## Al<sub>2</sub>MgO<sub>4</sub> spinel, Be<sub>Mg</sub>
DD-RSH-CAM results
distance from the Be atom to its nearest neighbour, O (charge +2): 1.66 Å
displacement of the Be atom from the lattice site (charge +2): 0.31 Å
distance from the Be atom to its nearest neighbour, O (charge +1): 1.63 Å
displacement of the Be atom from the lattice site (charge +1): 0.56 Å
distance from the Be atom to its nearest neighbour, O (charge 0): 1.78 Å
displacement of the Be atom from the lattice site (charge 0): 0.00 Å